Calculated properties

monoclinic hafnia [P2_1/c], scandium–fluorine defect pair (Sc(Hf)–F(i)) by HSE06 (remark: Sc_Hf–F_i(0) can rearrange into a lower defect; the host may rearrange around Sc_Hf–F_i(0); Sc_Hf–F_i can rearrange into a lower defect; shallow levels aren't counted) => highest charge state in which the defect is stable 0 e